compound  system  theory  remark  local s spin magnetization inside the PAW sphere [electrons]  p-projected spin density integrated over the atomic PAW sphere [electrons]  local d spin magnetization in the PAW sphere [electrons]
InGaZnO₄ in the amorphous state  Ga atom (neighbours O at 1.80, 1.87, 1.87 and 1.90 Å; nearest metal In at 3.03 Å; 4.41 Å from the defect) at an O vacancy (charge +1; the missing O was bonded to 2 Ga and 1 Zn; nearest metals Ga at 1.1 Å, Zn at 2.1 Å, Ga at 2.8 Å, Ga at 3.0 Å and Ga at 3.2 Å)  HSE06 on r2SCAN geometries  a learned potential made the glass; this form is never the stable one in HSE06  0.003  0.003  0.001